Simulation summary

orthorhombic CdHf2TeO8 (Cmmm) was studied in r²SCAN, where its mean Bader basin volume (Cd) equals 13.7 Å³, its mean Bader basin volume (Hf) equals 10.3 Å³, its mean Bader basin volume (Te) equals 8.3 Å³ and its mean Bader basin volume (O) equals 13.4 Å³.
hexagonal magnesium zinc antimonide Mg14ZnSb (P-6m2) was studied in r²SCAN, where its mean Bader basin volume (Mg) equals 12.7 Å³, its mean Bader basin volume (Zn) equals 44.1 Å³ and its mean Bader basin volume (Sb) equals 50.9 Å³.
tetragonal lanthanum nickel copper silicide LaNiCuSi2 (I-4m2) was studied in r²SCAN, where its mean Bader basin volume (La) equals 20.1 Å³, its mean Bader basin volume (Ni) equals 14.4 Å³, its mean Bader basin volume (Cu) equals 14.0 Å³ and its mean Bader basin volume (Si) equals 17.2 Å³.
Within r²SCAN, orthorhombic Mo3Rh5 intermetallic (Cmmm) is found to have a mean Bader basin volume (Mo) of 13.1 Å³ and a mean Bader basin volume (Rh) of 15.0 Å³.
Within r²SCAN, TaNbVRu (F-43m) is found to have a mean Bader basin volume (Ta) of 15.8 Å³, a mean Bader basin volume (Nb) of 14.6 Å³, a mean Bader basin volume (V) of 12.1 Å³ and a mean Bader basin volume (Ru) of 20.0 Å³.
TaFeRuGa (F-43m) was studied in r²SCAN, where its mean Bader basin volume (Ta) equals 12.9 Å³, its mean Bader basin volume (Fe) equals 12.6 Å³, its mean Bader basin volume (Ru) equals 17.3 Å³ and its mean Bader basin volume (Ga) equals 11.9 Å³.
rhombohedral Sc4Pd2ZnGa intermetallic (R-3m) was studied in r²SCAN, where its mean Bader basin volume (Sc) equals 11.5 Å³, its mean Bader basin volume (Pd) equals 27.1 Å³, its mean Bader basin volume (Zn) equals 22.0 Å³ and its mean Bader basin volume (Ga) equals 24.3 Å³.
rhombohedral cesium lead neptunium sulfide Cs3PbNp3S8 (R-3m) was studied in r2SCAN+rVV10, where its mean Bader basin volume (Cs) equals 37.7 Å³, its mean Bader basin volume (Pb) equals 24.5 Å³, its mean Bader basin volume (Np) equals 20.1 Å³ and its mean Bader basin volume (S) equals 32.5 Å³.